* α-cristobalite SiO2(101) with 4.9 single silanols per nm², band of the O-H stretch of weakly hydrogen-bonded OH bonded to Si (the lower in wavenumber of 2 such; 3 modes per cell) at the reacting site before the step O-H* + Hf(OMe)4 → O-Hf(OMe)3* + MeOH, 1.6 nm² cell: DFT (PBEsol) (remark: such values missed their lab check in r2SCAN+rVV10) mean harmonic wavenumber weighted by IR intensity 3490 cm^-1